Computed values

At the r2SCAN-D4/SMD//B3LYP-D4 level, the reaction of aqueous HF plus H3O⁺ that breaks the Zr–N bond in a Zr(OH)3-NH2 cluster representing the oxidized surface of zirconium nitride (3 more waters included explicitly, 1 mol dm⁻³ etchant with its components already associated, metal first takes up the new ligand) (remark: this method missed its lab check; includes the metal's uptake of water; the metal may hold too few waters) shows a reactant-complex free energy at 25 °C, referenced to the free reactants of -148.0 kJ mol⁻¹, a G_rel of the 1st TS (forming Zr–F bond, 25 °C, zero at separated reactants) of -104.6 kJ mol⁻¹, a ΔG(separated reactants → intermediate) at 25 °C, with the bond still intact and a new ligand other than water on the metal of -171.6 kJ mol⁻¹, a ΔG of TS2 vs. separated reactants (Zr–N cleavage, 25 °C) of -132.9 kJ mol⁻¹ and a Gibbs free energy of the product complex relative to the separated reactants at 25 °C of -183.5 kJ mol⁻¹.

According to LC-ωPBE-D3(BJ)/SMD//B3LYP-D4, the aqueous cleavage of the Si-O bond of Si(CH2Cl)(OH)2-OSiH3 (a cluster model of a low-k film or a silane's monolayer) by HF (extra explicit waters: 3, etchant: 1 M, mechanism: associative) (remark: this method missed its lab check) has a reactant-complex free energy at 25 °C, referenced to the free reactants of 18.8 kJ mol⁻¹, a first transition-state Gibbs energy referenced to infinitely separated reactants (silicon–fluorine bond formation and 2 hydrogen transfers, 25 °C) of 56.3 kJ mol⁻¹, a Gibbs free energy of the first intermediate (adduct) relative to the separated reactants at 25 °C of 55.1 kJ mol⁻¹, a G(INT2, adduct) − G(separated reactants) at 25 °C of 47.9 kJ mol⁻¹ and a Gibbs free energy of the product complex relative to the separated reactants at 25 °C of 19.8 kJ mol⁻¹.

According to LC-ωPBE-D3(BJ)/SMD//B3LYP-D4, Si–C bond cleavage in the SiC or SiCO cluster model Si(OH)3-CH2SiH3 by HF2⁻ in aqueous solution (extra explicit waters: 3, etchant: 1 M, mechanism: associative) (remark: this method missed its lab check) has a reactant-complex free energy at 25 °C, referenced to the free reactants of 20.6 kJ mol⁻¹, a G_rel of the 1st TS (forming Si–F bond, 25 °C, zero at separated reactants) of 68.1 kJ mol⁻¹, a free energy ΔG of the reaction intermediate referenced to infinitely separated reactants (adduct, 25 °C) of 42.4 kJ mol⁻¹, a free energy of the second transition state (Si–C bond breaking, 3 hydrogen transfers) with respect to the isolated reactants at 25 °C of 160.6 kJ mol⁻¹ and a Gibbs free energy of the product complex relative to the separated reactants at 25 °C of -73.9 kJ mol⁻¹.

According to PBE0-D3(BJ)/SMD//B3LYP-D4, H2PO4⁻-induced splitting of Si(OH)3-OSi(OH)3 (SiO2 model cluster) at its Si–O bond under aqueous conditions (extra explicit waters: 3, etchant: 1 M, mechanism: associative) (remark: this method missed its lab check) has a reactant-complex free energy at 25 °C, referenced to the free reactants of -19.2 kJ mol⁻¹, a G_rel of the 1st TS (forming Si–O bond, 25 °C, zero at separated reactants) of 40.5 kJ mol⁻¹, a free energy ΔG of the reaction intermediate referenced to infinitely separated reactants (adduct, 25 °C) of 31.3 kJ mol⁻¹, a ΔG(TS2, Si–O cleavage + H transfer) vs. separated reactants at 25 °C of 49.3 kJ mol⁻¹ and a Gibbs free energy of the product complex relative to the separated reactants at 25 °C of -13.3 kJ mol⁻¹.

At the ωB97M-V/C-PCM//B3LYP-D4 level, the aqueous cleavage of the Si-O bond of Si(OH)3-OSiH3 (a cluster model of SiO2) by water (helped by H2SO4) (3 further explicit waters, etchant at 1 mol/L, its parts already together, associative path) (remark: this method missed its lab check) shows a reactant-complex free energy at 25 °C, referenced to the free reactants of 11.7 kJ mol⁻¹, a ΔG‡(TS1) vs. separated reactants (Si–O formation + H transfer, 25 °C) of 65.3 kJ mol⁻¹, a Gibbs free energy of the first intermediate (adduct) relative to the separated reactants at 25 °C of 59.1 kJ mol⁻¹, a G(INT2, adduct) − G(separated reactants) at 25 °C of 69.6 kJ mol⁻¹ and a Gibbs free energy of the product complex relative to the separated reactants at 25 °C of 34.1 kJ mol⁻¹.

At the LC-ωPBE-D3(BJ)/SMD//B3LYP-D4 level, hydrolytic Si–O cleavage facilitated by aqueous ethylenediamine in a Si(OSiH3)2(OH)-OSiH3 cluster representing SiO2 (extra explicit waters: 3, etchant: 1 M, mechanism: associative) (remark: this method missed its lab check) shows a reactant-complex free energy at 25 °C, referenced to the free reactants of -2.5 kJ mol⁻¹, a ΔG‡(TS1) vs. separated reactants (Si–O formation + H transfer, 25 °C) of 44.6 kJ mol⁻¹, a Gibbs free energy of the first intermediate (adduct) relative to the separated reactants at 25 °C of 37.5 kJ mol⁻¹, a G(INT2, adduct) − G(separated reactants) at 25 °C of 14.6 kJ mol⁻¹, a G_rel of the 3rd TS (Si-O bond-breaking step, T = 25 °C, zero at isolated reactants) of 48.0 kJ mol⁻¹ and a Gibbs free energy of the product complex relative to the separated reactants at 25 °C of 3.7 kJ mol⁻¹.

According to DLPNO-CCSD(T)/CBS//B3LYP-D4 plus ωB97M-V/SMD solvation, the cleavage of the Si–Si bond in the Si cluster model SiH(SiH3)(OH)-SiH3 by HF in water (extra explicit waters: 3, etchant: 1 M, mechanism: associative) (remark: this method missed its lab check) has a reactant-complex free energy at 25 °C, referenced to the free reactants of 24.0 kJ mol⁻¹, a free energy ΔG of the reaction intermediate referenced to infinitely separated reactants (adduct, 25 °C) of 76.1 kJ mol⁻¹, a ΔG(TS2) vs. separated reactants (Si–Si cleavage, 2 H transfers, 25 °C) of 97.1 kJ mol⁻¹ and a Gibbs free energy of the product complex relative to the separated reactants at 25 °C of -91.7 kJ mol⁻¹.

According to ωB97M-V/SMD//B3LYP-D4, aqueous-phase scission of the gallium–oxygen bond in GaF2(H2O)-OGa(OH)2(H2O) (a molecular model for Ga2O3) by H2O2 (whose oxygen–oxygen bond stays intact) (pathway with the entering group first bound to the metal, at 1 M etchant with 3 more explicit waters) (remark: this method missed its lab check; includes the metal's uptake of water; the metal may hold too few waters; forms with a further bridge, which can be much lower, were left out) has a reactant-complex free energy at 25 °C, referenced to the free reactants of -14.7 kJ mol⁻¹, a G_rel of the 1st TS (forming Ga–O bond, 25 °C, zero at separated reactants) of -3.3 kJ mol⁻¹, a ΔG(separated reactants → intermediate) at 25 °C, with the bond still intact and a new ligand other than water on the metal of -12.6 kJ mol⁻¹, a ΔG of TS2 vs. separated reactants (Ga–O cleavage, 25 °C) of 34.1 kJ mol⁻¹ and a Gibbs free energy of the product complex relative to the separated reactants at 25 °C of 20.0 kJ mol⁻¹.